Calculated properties

formula, symmetry, system, functional, me* [m₀]
O7Sc2Ti2, "C2/m, #12", uniaxial strain ε = +0.75% along [100], r2SCAN, 3.12